| compound | system | method | remark | result |
|---|---|---|---|---|
| H₃PO₄-mediated Si–N bond cleavage in the Si(OH)₃-NHSiF₃ cluster model of SiN_x in water | explicit solvation by 3 further H2O, 1 mol dm⁻³ etchant, by an associative mechanism | ωB97M-V/C-PCM//B3LYP-D4 | this method missed its lab check; ωB97M-V's Si-N barriers are far below those from measured etch rates | Δ‡G at 25 °C (greatest increase from the reactants or any preceding local minimum) 74.2 kJ/mol; log10 of the per-bond transition state theory rate in s⁻¹ at 25 °C in 1 M etchant -0.2 |
| aqueous cleavage of the Si-O bond of Si(SiH3)3-OH (a cluster model of silicon) by HF2⁻ | 1 M etchant, 3 more waters treated explicitly, direct channel with no intermediate adduct, distinct from the lowest-lying path found | r2SCAN-D4/SMD//B3LYP-D4 | this method missed its lab check | Δ‡G at 25 °C (greatest increase from the reactants or any preceding local minimum) 58.3 kJ/mol |
| splitting of the Si–N linkage of Si(OSiH₃)(NH₂)₂-NHSiH₃ (a molecular model of silicon oxynitride) by a molecule of HF in aqueous media | explicit solvation by 3 further H2O, 1 mol dm⁻³ etchant, by an associative mechanism | LC-ωPBE-D3(BJ)/SMD//B3LYP-D4 | this method missed its lab check; probably overstates the barrier, as another protonated group would leave first; ωB97M-V's Si-N barriers are far below those from measured etch rates | Δ‡G at 25 °C (greatest increase from the reactants or any preceding local minimum) 61.8 kJ/mol; log10 of the per-bond transition state theory rate in s⁻¹ at 25 °C in 1 M etchant 2.0 |
| aqueous Si-O scission with NH₃ as the etching species (Si(OH)₂F-OSiH₃ cluster for SiO₂) | 1 M etchant, 3 more waters treated explicitly, associative channel, distinct from the lowest-lying path found | DLPNO-CCSD(T)/CBS//B3LYP-D4 plus ωB97M-V/SMD solvation | this method missed its lab check | Δ‡G at 25 °C (greatest increase from the reactants or any preceding local minimum) 117.0 kJ/mol |
| aqueous Ga-O scission with H₃PO₄ as the etching species (Ga(OH)F(H₂O)-OGa(OH)₂(H₂O) cluster for Ga₂O₃) | explicit solvation by 3 further H2O, 1 mol dm⁻³ etchant, mechanism in which the metal first coordinates the new ligand | ωB97M-V/SMD//B3LYP-D4 | this method missed its lab check; the metal has fewer neighbors than in many solids, so may react far more easily than its film; the metal may hold too few waters; ωB97M-V's barriers on metals are below measured ones; forms with a further bridge, which can be much lower, were left out | Δ‡G at 25 °C (greatest increase from the reactants or any preceding local minimum) 50.7 kJ/mol; log10 of the per-bond transition state theory rate in s⁻¹ at 25 °C in 1 M etchant 3.9 |
| the aqueous cleavage of the Si-H bond of SiH(SiH3)2-H (a cluster model of silicon) by OH⁻ | 4 further explicit waters, etchant at 1 mol/L, an alternative to the lowest path found, associative path | PBE0-D3(BJ)/SMD//B3LYP-D4 | this method missed its lab check | Δ‡G at 25 °C (greatest increase from the reactants or any preceding local minimum) 70.3 kJ/mol |
| the aqueous cleavage of the Si-C bond of Si(OH)2F-CH2SiH3 (a cluster model of SiC or SiCO) by HF2⁻ | 3 further explicit waters, etchant at 1 mol/L, an alternative to the lowest path found, associative path | r2SCAN-D4/SMD//B3LYP-D4 | this method missed its lab check | Δ‡G at 25 °C (greatest increase from the reactants or any preceding local minimum) 123.7 kJ/mol |
| breaking of the Si-N bond by HF₂⁻(aq) in SiN_x modeled as the cluster Si(NH₂)F₂-N(SiH₃)₂ | 1 M etchant, 3 more waters treated explicitly, associative channel, distinct from the lowest-lying path found | LC-ωPBE-D3(BJ)/SMD//B3LYP-D4 | this method missed its lab check; ωB97M-V's Si-N barriers are far below those from measured etch rates | Δ‡G at 25 °C (greatest increase from the reactants or any preceding local minimum) 71.1 kJ/mol |
| the aqueous cleavage of the Si-N bond of Si(OH)2-NH in the ring Si(OH)2NH(SiH2NH)2 (a cluster model of silicon nitride) by F⁻ | 3 further explicit waters, etchant at 1 mol/L, associative path | r2SCAN-D4/SMD//B3LYP-D4 | this method missed its lab check; ωB97M-V's Si-N barriers are far below those from measured etch rates | Δ‡G at 25 °C (greatest increase from the reactants or any preceding local minimum) 52.7 kJ/mol; log10 of the per-bond transition state theory rate in s⁻¹ at 25 °C in 1 M etchant 3.6 |
| acid hydrolysis of the Si–O bond in Si(OH)₃-OZr(OH)₃ (zirconium silicate cluster model) with H₃O⁺ in aqueous solution | explicit solvation by 3 further H2O, 1 mol dm⁻³ etchant, by an associative mechanism | ωB97M-V/SMD//B3LYP-D4 | this method missed its lab check; the metal has fewer neighbors than in many solids, so may react far more easily than its film; the metal may hold too few waters; forms with a further bridge, which can be much lower, were left out | Δ‡G at 25 °C (greatest increase from the reactants or any preceding local minimum) 75.4 kJ/mol; log10 of the per-bond transition state theory rate in s⁻¹ at 25 °C in 1 M etchant -0.4 |
| aqueous cleavage of the Ge-H bond of GeH(GeH3)2-H (a cluster model of germanium) by HF2⁻ with NH4⁺ | direct reaction with 1 M pre-associated etchant without forming an adduct, 3 extra explicit solvent waters | ωB97M-V/SMD//B3LYP-D4 | this method missed its lab check; ωB97M-V's barriers for Ge and SiGe are far above those from measured etch rates | Δ‡G at 25 °C (greatest increase from the reactants or any preceding local minimum) 131.5 kJ/mol; log10 of the per-bond transition state theory rate in s⁻¹ at 25 °C with 1 M preformed etchant complex -10.2 |
| the aqueous cleavage of the Si-C bond of Si(OH)3-CH2SiH3 (a cluster model of SiC or SiCO) by F⁻ | 3 further explicit waters, etchant at 1 mol/L, associative path | ωB97M-V/SMD//B3LYP-D4 | this method missed its lab check | Δ‡G at 25 °C (greatest increase from the reactants or any preceding local minimum) 136.3 kJ/mol; log10 of the per-bond transition state theory rate in s⁻¹ at 25 °C in 1 M etchant -11.1; log10 of the bimolecular Eyring rate constant per bond (L mol⁻¹ s⁻¹, 25 °C, dilute limit) -11.1 |
| the aqueous oxidation of the Si-Si bond of Si(OH)3-SiH2BH3⁻ (a cluster model of boron-doped silicon) by H2O2 | 3 further explicit waters, etchant at 1 mol/L, multistep oxidation | PBE0-D3(BJ)/SMD//B3LYP-D4 | this method missed its lab check; a lower path may exist | Δ‡G at 25 °C (greatest increase from the reactants or any preceding local minimum) 108.9 kJ/mol; log10 of the per-bond transition state theory rate in s⁻¹ at 25 °C in 1 M etchant -6.3 |
| aqueous oxidation of the Si-C bond of Si(OH)3-CH2SiH3 (a cluster model of SiC or SiCO) by H2O2 with F⁻ | microsolvated by 3 additional waters, 1 M etchant with its components preassociated, oxidation via a stepwise route | ωB97M-V/SMD//B3LYP-D4 | this method missed its lab check | Δ‡G at 25 °C (greatest increase from the reactants or any preceding local minimum) 156.6 kJ/mol; log10 of the per-bond transition state theory rate in s⁻¹ at 25 °C with 1 M preformed etchant complex -14.6 |
| the aqueous cleavage of the Si-O bond of Si(OH)2F-OSiH3 (a cluster model of SiO2) by F⁻ with NH4⁺ | 3 further explicit waters, etchant at 1 mol/L, its parts already together, associative path | ωB97M-V/SMD//B3LYP-D4 | this method missed its lab check | Δ‡G at 25 °C (greatest increase from the reactants or any preceding local minimum) 62.7 kJ/mol; log10 of the per-bond transition state theory rate in s⁻¹ at 25 °C with 1 M preformed etchant complex 1.8 |
| the aqueous oxidation of the Si-Si bond of SiH(OSiH3)2-SiH3 (a cluster model of silicon's native oxide) by peracetic acid | 3 further explicit waters, etchant at 1 mol/L, multistep oxidation | ωB97M-V/C-PCM//B3LYP-D4 | this method missed its lab check | Δ‡G at 25 °C (greatest increase from the reactants or any preceding local minimum) 91.8 kJ/mol; log10 of the per-bond transition state theory rate in s⁻¹ at 25 °C in 1 M etchant -3.3 |